| crystal | symmetry | theory | density [g/cm³] | mean distance to the nearest neighbour [Å] | mean distance from Fe to its 8 nearest neighbours [Å] |
|---|---|---|---|---|---|
| Zr$_{2}$FeRh | #65 | r2SCAN | 8.328 | 2.790 | 2.774 |